Calculated properties

[r2SCAN+rVV10] tin monotelluride (Pnma): field gradient Vzz (Sn) = -8.86 ×10²¹ V/m², field gradient's asymmetry (Sn) = 0.25, field gradient Vzz (Te) = -9.43 ×10²¹ V/m², field gradient's asymmetry (Te) = 0.03
[r2SCAN] UBaPO₂ (Cmcm): mean Bader basin volume (Ba) = 24.6 Å³, mean Bader basin volume (U) = 18.4 Å³, mean Bader basin volume (P) = 30.6 Å³, mean Bader basin volume (O) = 15.2 Å³